DFT results

crystal  space group  functional  result
Al3Ni5  Im-3m  HSE  density of states within about 0.2 eV of the Fermi level 0.319 states/eV per atom
Zr2CoSi2  C2/m  GGA-PBEsol  volume 15.6 Å³ per atom